Simulation summary

TiAs2O7 [C2/c] / r²SCAN / elastic constant (C44): 64.4 GPa / elastic constant (C55): 73.3 GPa / elastic constant (C66): 48.2 GPa / elastic constant (C15): -46.0 GPa / elastic constant (C25): -2.7 GPa / elastic constant (C35): -3.0 GPa
Na2(NH3)2B12H12 [#164] / r²SCAN+rVV10 / elastic constant (C11): 30.8 GPa / elastic constant (C12): 15.5 GPa / elastic constant (C13): 8.4 GPa / elastic constant (C33): 28.5 GPa / elastic constant (C44): 3.4 GPa / elastic constant (C14): -0.7 GPa
Y8ZnTe4S3 [R-3m] / r²SCAN+rVV10 / elastic constant (C11): 125 GPa / elastic constant (C12): 40.2 GPa / elastic constant (C13): 54.2 GPa / elastic constant (C33): 118 GPa / elastic constant (C44): 57.0 GPa / elastic constant (C14): -23.6 GPa
CaPd4In8 [#139] / r²SCAN / elastic constant (C11): 150 GPa / elastic constant (C12): 65.3 GPa / elastic constant (C13): 56.6 GPa / elastic constant (C33): 143 GPa / elastic constant (C44): 31.7 GPa / elastic constant (C66): 32.7 GPa
Ta5NbMo4 [#123] / r²SCAN / elastic constant (C11): 353 GPa / elastic constant (C12): 166 GPa / elastic constant (C13): 164 GPa / elastic constant (C33): 336 GPa / elastic constant (C44): 49.7 GPa / elastic constant (C66): 47.9 GPa
Zn2SnSe4 [I-42m] / r²SCAN+rVV10 / elastic constant (C11): 56.6 GPa / elastic constant (C12): 28.4 GPa / elastic constant (C13): 32.9 GPa / elastic constant (C33): 62.8 GPa / elastic constant (C44): 33.4 GPa / elastic constant (C66): 31.5 GPa
MgScRhO4 [Imma] / r²SCAN / elastic constant (C44): 60.2 GPa / elastic constant (C55): 63.8 GPa / elastic constant (C66): 58.4 GPa
ErAsTe [#62] / r²SCAN / elastic constant (C44): 49.5 GPa / elastic constant (C55): 42.0 GPa / elastic constant (C66): 69.8 GPa
cesium iron pyrophosphate (CsFeP2O7) [#14] / r²SCAN+U / elastic constant (C44): 33.7 GPa / elastic constant (C55): 43.0 GPa / elastic constant (C66): 53.5 GPa / elastic constant (C15): -1.6 GPa / elastic constant (C25): 3.5 GPa / elastic constant (C35): 2.4 GPa
CrGeOS [#38] / r²SCAN+rVV10 / elastic constant (C44): 0.9 GPa / elastic constant (C55): 3.1 GPa / elastic constant (C66): 29.0 GPa
BiGaO2S [P4mm] / r²SCAN / elastic constant (C11): 185 GPa / elastic constant (C12): 122 GPa / elastic constant (C13): 61.7 GPa / elastic constant (C33): 145 GPa / elastic constant (C44): 30.0 GPa / elastic constant (C66): 106 GPa
HfZrPd4Al2 [#187] / r²SCAN / elastic constant (C11): 243 GPa / elastic constant (C12): 133 GPa / elastic constant (C13): 112 GPa / elastic constant (C33): 260 GPa / elastic constant (C44): 45.7 GPa
ScHf2TaC4 [#10] / r²SCAN / elastic constant (C46): 8.8 GPa
Cu3Ag [#123] / r²SCAN / elastic constant (C11): 194 GPa / elastic constant (C12): 98.7 GPa / elastic constant (C13): 135 GPa / elastic constant (C33): 151 GPa / elastic constant (C44): 75.3 GPa / elastic constant (C66): 44.4 GPa
CdZn4Te5 [#156] / r²SCAN+rVV10 / elastic constant (C11): 78.8 GPa / elastic constant (C12): 36.9 GPa / elastic constant (C13): 28.5 GPa / elastic constant (C33): 99.9 GPa / elastic constant (C44): 17.2 GPa / elastic constant (C14): 0.1 GPa
MnTa2F12 [P-1] / r²SCAN+U+rVV10 / elastic constant (C45): 0.1 GPa / elastic constant (C46): 0.2 GPa / elastic constant (C56): -4.8 GPa
ZrPdGa5 [#123] / r²SCAN / elastic constant (C11): 165 GPa / elastic constant (C12): 57.5 GPa / elastic constant (C13): 84.0 GPa / elastic constant (C33): 176 GPa / elastic constant (C44): 34.0 GPa / elastic constant (C66): 27.9 GPa
Ru6ZnAl5 [Immm] / r²SCAN / elastic constant (C11): 387 GPa / elastic constant (C12): 165 GPa / elastic constant (C13): 105 GPa / elastic constant (C22): 329 GPa / elastic constant (C23): 164 GPa / elastic constant (C33): 387 GPa
SrRhAs2 [Cmcm] / r²SCAN / elastic constant (C11): 119 GPa / elastic constant (C12): 54.1 GPa / elastic constant (C13): 63.8 GPa / elastic constant (C22): 141 GPa / elastic constant (C23): 65.9 GPa / elastic constant (C33): 136 GPa
Zr6CON2 [#146] / r²SCAN / elastic constant (C15): -4.3 GPa
RbScO2 [#194] / r²SCAN / elastic constant (C11): 227 GPa / elastic constant (C12): 69.0 GPa / elastic constant (C13): 38.6 GPa / elastic constant (C33): 215 GPa / elastic constant (C44): 41.0 GPa
C6H8Na2O11S2 [#2] / r²SCAN+rVV10 / elastic constant (C45): 5.1 GPa / elastic constant (C46): 0.6 GPa / elastic constant (C56): -0.8 GPa
NbOBr2Cl [#5] / r²SCAN+rVV10 / elastic constant (C46): 1.0 GPa
Ca2Mg4Zn [#166] / r²SCAN (remark: elastically unstable) / elastic constant (C11): 71.8 GPa / elastic constant (C12): 18.8 GPa / elastic constant (C13): 10.6 GPa / elastic constant (C33): 74.9 GPa / elastic constant (C44): -0.1 GPa / elastic constant (C14): 7.5 GPa
Ba2Re6S11 [#167] / r²SCAN / elastic constant (C11): 88.4 GPa / elastic constant (C12): 33.9 GPa / elastic constant (C13): 46.5 GPa / elastic constant (C33): 157 GPa / elastic constant (C44): 38.5 GPa / elastic constant (C14): -4.3 GPa
CuIn2Se3S [#1] / r²SCAN+rVV10 / elastic constant (C24): 0.5 GPa / elastic constant (C25): 0.6 GPa / elastic constant (C26): -2.8 GPa / elastic constant (C34): 0.7 GPa / elastic constant (C35): 1.2 GPa / elastic constant (C36): -0.9 GPa
La2CuN2F2 [#139] / r²SCAN / elastic constant (C11): 227 GPa / elastic constant (C12): 103 GPa / elastic constant (C13): 68.4 GPa / elastic constant (C33): 211 GPa / elastic constant (C44): 44.3 GPa / elastic constant (C66): 84.5 GPa
PrTeCl [#129] / r²SCAN+rVV10 / elastic constant (C11): 98.7 GPa / elastic constant (C12): 52.1 GPa / elastic constant (C13): 42.8 GPa / elastic constant (C33): 118 GPa / elastic constant (C44): 30.7 GPa / elastic constant (C66): 49.3 GPa
Hf2ZrAlN [#63] / r²SCAN / elastic constant (C44): 90.7 GPa / elastic constant (C55): 126 GPa / elastic constant (C66): 142 GPa
Sc3RhGa3 [#12] / r²SCAN / elastic constant (C11): 158 GPa / elastic constant (C12): 67.9 GPa / elastic constant (C13): 59.7 GPa / elastic constant (C22): 132 GPa / elastic constant (C23): 90.3 GPa / elastic constant (C33): 134 GPa
Y3ScIn4 [#123] / r²SCAN / elastic constant (C11): 75.0 GPa / elastic constant (C12): 57.4 GPa / elastic constant (C13): 58.0 GPa / elastic constant (C33): 75.5 GPa / elastic constant (C44): 51.1 GPa / elastic constant (C66): 51.5 GPa
La2Ni3PdSi4 [#115] / r²SCAN / elastic constant (C11): 221 GPa / elastic constant (C12): 62.2 GPa / elastic constant (C13): 102 GPa / elastic constant (C33): 189 GPa / elastic constant (C44): 88.1 GPa / elastic constant (C66): 37.8 GPa